Au8Ag [I4/mmm], +1% uniaxial strain along [110] by r²SCAN (remark: doubtful) => D(E) averaged from about 0.2 eV below to about 0.2 eV above E_F 0.239 states/eV per atom
Zr2VCr2N5 [R3m] by r²SCAN => D(E) averaged from about 0.2 eV below to about 0.2 eV above E_F 0.367 states/eV per atom, near-E_F spin polarization 22.51 %, max. atomic spin moment m_s 2.636 Bohr magnetons
Fe5Ni3 [Cmmm] by PBEsol => D(E) averaged from about 0.2 eV below to about 0.2 eV above E_F 1.010 states/eV per atom, near-E_F spin polarization -27.33 %, max. atomic spin moment m_s 2.422 Bohr magnetons
NbSnS2Se2 [P-3m1] by LDA (VWN) => D(E) averaged from about 0.2 eV below to about 0.2 eV above E_F 0.385 states/eV per atom
HoCoC [P42/mmc], at 2.5 GPa by PBEsol+SOC => D(E) averaged from about 0.2 eV below to about 0.2 eV above E_F 1.573 states/eV per atom, max. atomic spin moment m_s 3.591 Bohr magnetons, largest orbital moment magnitude on any atom 4.002 Bohr magnetons
TiCu3 [Pm-3m] by r²SCAN+SOC => D(E) averaged from about 0.2 eV below to about 0.2 eV above E_F 1.142 states/eV per atom, max. atomic spin moment m_s 0.953 Bohr magnetons, largest orbital moment magnitude on any atom 0.004 Bohr magnetons
LuAuP2 [P4/nmm] by HSE06 => D(E) averaged from about 0.2 eV below to about 0.2 eV above E_F 0.190 states/eV per atom
Zr2Si [I4/mcm], -0.75% uniaxial strain along [001] by LDA => D(E) averaged from about 0.2 eV below to about 0.2 eV above E_F 0.524 states/eV per atom
Pd2Ni3In2 [C2/m] by HSE06 => D(E) averaged from about 0.2 eV below to about 0.2 eV above E_F 0.389 states/eV per atom
Fe2Co2Sn [R-3m] by HSE03 => D(E) averaged from about 0.2 eV below to about 0.2 eV above E_F 0.350 states/eV per atom, near-E_F spin polarization -39.21 %, max. atomic spin moment m_s 3.125 Bohr magnetons
CoCu [P-3m1], at 10 GPa by PBEsol => D(E) averaged from about 0.2 eV below to about 0.2 eV above E_F 0.733 states/eV per atom, near-E_F spin polarization -54.72 %, max. atomic spin moment m_s 1.581 Bohr magnetons
Sr2Pd4ZnPb3 [P-4m2] by WC => D(E) averaged from about 0.2 eV below to about 0.2 eV above E_F 0.519 states/eV per atom
AgZnBi [C2/m], +2.4% biaxial strain in the (010) plane, other dimensions held by r²SCAN+SOC => D(E) averaged from about 0.2 eV below to about 0.2 eV above E_F 0.266 states/eV per atom
η2-AlCu [C2/m] by LDA => D(E) averaged from about 0.2 eV below to about 0.2 eV above E_F 0.211 states/eV per atom
La2Mg6SiGe [Amm2] by PBEsol => D(E) averaged from about 0.2 eV below to about 0.2 eV above E_F 0.456 states/eV per atom
Nb5CuAl4 [P4/mmm] by r²SCAN => D(E) averaged from about 0.2 eV below to about 0.2 eV above E_F 0.566 states/eV per atom